Calculated properties

Task: estimate the DFT (PBEsol) result for MnFe2Ni3 (Pmmm).
Answer: average volume per atom 10.7 A^3/atom

Task: estimate the DFT (PBE) result for Ga$_2$NP (R3m, #160).
Answer: average volume per atom 16.2 A^3/atom

Q: What does hybrid DFT (HSE06) give for AlBSb2 (Pmma) (at 3 GPa)?
A: The theoretical bandgap energy is 0.00 eV.

Q: What does PBE+D3(BJ) give for HfZr$_2$TaSe$_8$ (C2/m, #12) (remark: doubtful)?
A: The density of states N(E) averaged over approximately E$_F$ ± 0.4 eV is 0.283 states/eV per atom.

Task: estimate the DFT (PBE) result for NbRu2Ir (Fm-3m) (on the lattice of NbRu2Al).
Answer: density of states N(E) averaged over approximately E$_F$ ± 0.2 eV 1.959 states/eV per atom, average v$_F$ 2.414 10⁵ m/s, orientationally averaged unscreened plasma frequency 6.147 eV and orientationally averaged ρλ figure of merit 5.136 10⁻¹⁶ Ω m²

Task: estimate the DFT (r2SCAN) result for orthorhombic LaScO$_3$ (Pnma, #62) (remark: doubtful: it includes the strain energy of another functional's geometry).
Answer: relative total energy (P2/m phase taken as zero) -220.2 meV atom⁻¹

Task: estimate the DFT (r2SCAN) result for NiAs-type CrTe (P6$_3$/mmc, #194).
Answer: density of states N(E) averaged over approximately E$_F$ ± 0.2 eV 0.373 states/eV per atom, spin polarization near the Fermi level 99.91 % and maximum local spin moment 3.944 μ_B
In the lab, CrTe (P63/mmc) shows an ordered moment of 2.45 μB (NiAs type, for Cr).

Q: What does mBJ give for cubic SrHfO$_3$ (+0.8% uniaxial strain parallel to [110])?
A: The theoretical bandgap energy is 5.16 eV.
In experiments on unstrained SrHfO3 (cubic perovskite, Pm-3m), the band gap is 6.1 eV.